SiO$_{2}$(101) (α-cristobalite) with a surface Cl density of 4.9 nm⁻², recoil ejection of SiCl from the surface, SiCl with 3 Si-O bonds to the surface given 39.05 eV of translational energy straight out along the normal, its Si starting 1.88 Å under the highest atom, single run in a 1.63 nm² cell at 0 K; r2SCAN molecular dynamics; rise of the SiCl (at 4.97 fs) 0.53 Å; rise of the SiCl (at 10.02 fs) 1.04 Å; rise of the SiCl (at 15.19 fs) 1.51 Å; rise of the SiCl (at 21.38 fs) 2.04 Å; rise of the SiCl (at 27.75 fs) 2.56 Å; rise of the SiCl (at 33.41 fs) 3.00 Å